- Mg<sub>5</sub>HgSTe<sub>5</sub> (Cm): DFT (PBEsol) V/N 31.5 Å³/atom